Simulation summary

Mg2Pb3S5 [#166] by MACE-MPA-0 (machine-learned potential) -> E_f -0.8 eV per atom